Simulation summary

CHGNet 0.3.0 (machine-learned potential) run on S5 Sn6 in C2/m, No. 12 (remark: doubtful: it relaxed to a cell whose proportions differ from the given one's by over 8%) finished: volume = 26 Å^3/atom
PBEsol+D3(BJ) run on Cd2GeSe4 in Ama2 (remark: doubtful: it includes the strain energy of another functional's geometry) finished: relative energy vs. I-4 ordering = 110.7 meV/atom
GGA-PBEsol run on Cd2 La3 O8 Y1 in Amm2, No. 38 finished: volume = 15 Å^3/atom
HSE06 hybrid DFT run on RePt3S8 in C2/m finished: largest single-site spin moment (m_max) = 2.086 Bohr magnetons